Simulation summary

La2Cd7Sn2Bi9 in Cm, #8 (spin-paired calculation) was studied in r²SCAN, where its enthalpy of formation equals -0.18 eV atom⁻¹.
Within r2SCAN+rVV10, CsLa2I4Br in I4/mcm, #140 (spin-paired calculation) is found to have an enthalpy of formation of -1.75 eV atom⁻¹.
LiMnSb in P4/nmm, #129 was studied in r²SCAN, where its enthalpy of formation equals -0.50 eV atom⁻¹.
Within r2SCAN+rVV10, AgTcF7 in P-1, #2 is found to have an enthalpy of formation of -1.96 eV atom⁻¹.
Within r²SCAN, RbNaCrO4 in Cc, #9 is found to have an enthalpy of formation of -2.08 eV atom⁻¹.
Sr2InIrO6 in P21/c, #14 was studied in r²SCAN, where its enthalpy of formation equals -2.08 eV atom⁻¹.
barium hexafluoroarsenate in P-4m2, #115 was studied in r2SCAN+rVV10, where its enthalpy of formation equals -2.75 eV atom⁻¹.
Within r²SCAN, CoPd2Be3 in P4/mmm, #123 is found to have an enthalpy of formation of -0.47 eV atom⁻¹.